According to r2SCAN, V3Rh [Pm-3n] (at 600 K) has a 50% quantile of the κL-weighted phonon frequency distribution of 137 cm⁻¹ and a 90% quantile of the κL-weighted phonon frequency distribution of 248 cm⁻¹.
At the r2SCAN+U level, CaNiP2O7 [#2] (T = 600 K) shows a 50% quantile of the κL-weighted phonon frequency distribution of 67 cm⁻¹ and a 90% quantile of the κL-weighted phonon frequency distribution of 283 cm⁻¹.